First-principles data

[r2SCAN meta-GGA] ZrNiAl5 [P4/mmm]: plasma frequency = 4.74 eV, root-mean-square Fermi velocity = 6.64 ×10⁵ m/s, interconnect figure of merit ρλ = 16.3 ×10⁻¹⁶ Ω m², lowest Drude plasma frequency = 3.13 eV, ħω_p (max) = 5.37 eV, ρ0λ along the best axis = 13.3 ×10⁻¹⁶ Ω m²
[r2SCAN meta-GGA] Ca3Ni7Zn2 [R-3m]: Im ε_inter at ħω = 0.5 eV = 82, Im ε_inter at ħω = 0.75 eV = 63, Im ε_inter at ħω = 1 eV = 50, Im ε_inter at ħω = 1.25 eV = 38, Im ε_inter at ħω = 1.5 eV = 23, Im ε_inter at ħω = 2 eV = 16
[r2SCAN meta-GGA] CaMnNiAs2 [I-4m2]: hydrostatic bulk modulus = 50.0 GPa
[r2SCAN meta-GGA] AgCrPuO6 [P-31c]: volume = 12 Å³ per atom